Calculated properties

lone O2 molecule on substrate-free graphene with a C6 ring vacancy whose 6 perimeter carbon sites are occupied by oxygen
functional: RPBE-D3(0) on r2SCAN+rVV10 geometries
remark: r2SCAN+rVV10 missed its lab check on the few such cases measured; partly strain, at r2SCAN+rVV10's lattice constant
permeation TS energy (gas-phase reference): 0.129 eV
barrier to pass through the sheet from its deepest physisorption well: 0.221 eV
maximum energy along the penetration path relative to the in-pore well: 0.219 eV